Calculated properties

AbA-BcB-CaC-AbA stacked 4-layer WSe2, sites lettered from the bottom, anions in capitals by HSE06-D3(BJ) on r2SCAN+rVV10 geometries (remark: not checked against measurements) -> potential step (top vacuum minus bottom vacuum) -135.1 mV, P_2D (out of plane, positive upward) -1.196 pC/m
IrCl adsorbed on Al/Ir-terminated IrAl(110) by r2SCAN+rVV10//rev-vdW-DF2 (remark: the same calculation in rev-vdW-DF2 missed its lab check) -> formation energy relative to Ir(s), HCl(g) and H2(g) 0.11 eV
amorphous SiO2 surface at a coverage of 4.1 OH per nm², F atom (bonded to Ta; F-Ta 1.84 Å) of intact adsorbed TaF5, coverage 0.69 per nm² by r2SCAN on r2SCAN+rVV10 geometries (remark: one small patch, and a learned potential made the glass; the surface is metastable, as it has a lower form) -> ground-state Bader charge of F -0.61 e, Bader charge of F with the core hole (hole charge included) 0.08 e, number of electrons gained by the adsorbate on core-hole formation from Bader analysis, which overestimates the charge transfer 0.12
Mo native oxide, modeled as a-MoO3 with 4.1 OH/nm², reaction [C2H3O2]* + Hf(NMe2)4 → NMe2* + [C2H3O2]Hf(NMe2)3* (Hf(NMe2)4 = tetrakis(dimethylamido)hafnium) at a full inhibitor layer of acetic acid (bound by AcOH + OH* → C2H3O2* + H2O; 4.1 per nm²), 1.46 nm² cell by HSE06-D3(BJ)//r2SCAN+rVV10 (remark: not checked against measurements; a structure isn't fully relaxed; one patch of a glass that a learned potential made; the reference layer relaxed to a lower form) -> ΔE_rxn (separated reactants → adsorbed products) -0.84 eV
clean Ru(0001), reaction MoCl5 → MoCl4* + Cl* at a full inhibitor layer of ethanol (bound by EtOH → C2H5O* + ½ H2; 5.7 per nm²), less one molecule per cell,, 1.57 nm² cell, gas at 10 Pa by transition-state theory on rev-vdW-DF2//r2SCAN+rVV10 (remark: not checked against measurements; an unconfirmed saddle; the inhibitors move aside, over an unknown barrier; with estimated vibrations) -> activation energy of the reaction from the adsorbed state, from the local Arrhenius slope at 400 °C 0.62 eV, decadic logarithm of the rate coefficient in s⁻¹ for reaction out of the adsorbed state at 400 °C 8.6, log10 of the rate constant of the reverse reaction in s⁻¹ at 400 °C 12.4, log10 of the forward turnover frequency in s⁻¹ at 400 °C, neglecting the reverse reaction 4.1
cubic InP in F-43m, #216, in uniaxial strain normal to (110), lateral lattice held by DFT-r2SCAN -> separation of the indium–phosphorus neighbours most extended by the load at 15% applied tensile strain 2.777 Å, separation of the indium–phosphorus neighbours most extended by the load at 18% applied tensile strain 2.833 Å, separation of the indium–phosphorus neighbours most extended by the load at 21% applied tensile strain 2.889 Å, separation of the indium–phosphorus neighbours most extended by the load at 24% applied tensile strain 2.950 Å, separation of the indium–phosphorus neighbours most extended by the load at 27% applied tensile strain 3.011 Å, separation of the indium–phosphorus neighbours most extended by the load at 30% applied tensile strain 3.074 Å
polar Pca2_1 Hf0.5Zr0.5O2(001) slab between the Ti faces of two TiN(111) electrodes shorted together, 8 cation planes thick, ordered alloy, rock-salt TiN strained to fit the film, abrupt single-domain model, polarization counted from cubic fluorite, polarized from bottom to top, with one O vacancy between cation planes 1 and 2 from the bottom, on a site that is threefold in the bulk, one per 79 Å², neutral cell by LDA on r2SCAN+rVV10 geometries (remark: not checked against measurements; the film became distorted at an interface) -> uncorrected E_vac relative to O2 at 0 K 6.40 eV
gaseous Zr(SH), name: (sulfanyl)zirconium by ωB97M-V without VV10//ωB97X-D3(BJ) (remark: not checked against measurements; a ground state's spin is unsure) -> α_iso (static, electronic) 20.1 Å3